Calculated properties

compound	case	theory	remark	electrostatic potential step Δφ across the slab (vacuum above minus below) [mV]
bilayer of GaSe-type Ga2SSe (S-Ga-Ga-Se from the bottom) on H-MoTe2 midway between AbA BccB and AbA CaaC stacking	bottom-up stacking notation, uppercase anions, strained into a commensurate 1×1 cell	optB86b-vdW	not checked against measurements	257.4
a bilayer of GaSe-type GaInSe2 (Se-Ga-In-Se from the bottom) on SnSe2 in AbC CaaC stacking	sites lettered from the bottom, anions in capitals, strained to a common lattice	HSE06-D3(BJ) on r²SCAN+rVV10 geometries	not checked against measurements	-256.3